Calculated properties

r2SCAN gives Sn-119 Mossbauer data on orthorhombic SnCo2Y2 (Cmmm) an isomer shift (IS) at the Sn site relative to CaSnO3 or SnO2 of 1.89 mm/s, a quadrupole splitting (QS) at the Sn site of 1.10 mm/s, an EFG Vzz (Sn) of -12.9 ×10²¹ V/m² and a quadrupole asymmetry parameter for tin of 0.38. r2SCAN gives Sn-119 Mossbauer data on monoclinic Sn2Pd3Te2 (P21/c) an isomer shift (IS) at the Sn site relative to CaSnO3 or SnO2 of 2.32 mm/s, a quadrupole splitting (QS) at the Sn site of -1.95 mm/s, an EFG Vzz (Sn) of 23.1 ×10²¹ V/m² and a quadrupole asymmetry parameter for tin of 0.33. r²SCAN+rVV10 predicts that the 119Sn Mössbauer spectrum of MnSn2I6 (P-31m) has an isomer shift (IS) at the Sn site relative to CaSnO3 or SnO2 of 4.05 mm/s, a quadrupole splitting (QS) at the Sn site of -0.09 mm/s, an EFG Vzz (Sn) of 1.07 ×10²¹ V/m² and a quadrupole asymmetry parameter for tin of 0.01. r2SCAN predicts that Sn-119 Mossbauer data on hexagonal SnAgPr (P63mc) has an isomer shift (IS) at the Sn site relative to CaSnO3 or SnO2 of 1.79 mm/s, a quadrupole splitting (QS) at the Sn site of -0.46 mm/s, an EFG Vzz (Sn) of 5.54 ×10²¹ V/m² and a quadrupole asymmetry parameter for tin of 0.00. r2SCAN predicts that Sn-119 Mossbauer data on monoclinic SnKPS4 (P21/c) has an isomer shift (IS) at the Sn site relative to CaSnO3 or SnO2 of 3.73 mm/s, a quadrupole splitting (QS) at the Sn site of 0.66 mm/s, an EFG Vzz (Sn) of -7.92 ×10²¹ V/m² and a quadrupole asymmetry parameter for tin of 0.23. r2SCAN gives the 119Sn Mössbauer spectrum of CoSn(PO4)2 (P21/m) an isomer shift (IS) at the Sn site relative to CaSnO3 or SnO2 of -0.06 mm/s, a quadrupole splitting (QS) at the Sn site of -0.75 mm/s, an EFG Vzz (Sn) of 8.23 ×10²¹ V/m² and a quadrupole asymmetry parameter for tin of 0.80. r²SCAN+rVV10 gives the 119Sn Mössbauer spectrum of Ag2MnSnCl6 (R-3) an isomer shift (IS) at the Sn site relative to CaSnO3 or SnO2 of 4.35 mm/s, a quadrupole splitting (QS) at the Sn site of 0.13 mm/s, an EFG Vzz (Sn) of -1.54 ×10²¹ V/m² and a quadrupole asymmetry parameter for tin of 0.07. r2SCAN gives the 119Sn Mössbauer spectrum of SrSnSe2F (P4/nmm) an isomer shift (IS) at the Sn site relative to CaSnO3 or SnO2 of 2.54 mm/s, a quadrupole splitting (QS) at the Sn site of 1.25 mm/s, an EFG Vzz (Sn) of -15.0 ×10²¹ V/m² and a quadrupole asymmetry parameter for tin of 0.00. r2SCAN gives Sn-119 Mossbauer data on orthorhombic Sn2Li3Cl7 (Cmc21) an isomer shift (IS) at the Sn site relative to CaSnO3 or SnO2 of 4.07 mm/s, a quadrupole splitting (QS) at the Sn site of 0.72 mm/s, an EFG Vzz (Sn) of -8.67 ×10²¹ V/m² and a quadrupole asymmetry parameter for tin of 0.16. r²SCAN+rVV10 predicts that Sn-119 Mossbauer data on orthorhombic SnAg2Rb2Te4 (Fmm2) has an isomer shift (IS) at the Sn site relative to CaSnO3 or SnO2 of 1.88 mm/s, a quadrupole splitting (QS) at the Sn site of 0.08 mm/s, an EFG Vzz (Sn) of -0.89 ×10²¹ V/m² and a quadrupole asymmetry parameter for tin of 0.59. r2SCAN predicts that the 119Sn Mössbauer spectrum of Cu2ZnSnSe2S2 (Fmm2) has an isomer shift (IS) at the Sn site relative to CaSnO3 or SnO2 of 1.77 mm/s, a quadrupole splitting (QS) at the Sn site of 0.22 mm/s, an EFG Vzz (Sn) of -2.66 ×10²¹ V/m² and a quadrupole asymmetry parameter for tin of 0.08. r²SCAN+rVV10 predicts that Sn-119 Mossbauer data on tetragonal SnMnRb2S4 (I-4) has an isomer shift (IS) at the Sn site relative to CaSnO3 or SnO2 of 1.34 mm/s, a quadrupole splitting (QS) at the Sn site of -0.50 mm/s, an EFG Vzz (Sn) of 6.08 ×10²¹ V/m² and a quadrupole asymmetry parameter for tin of 0.00.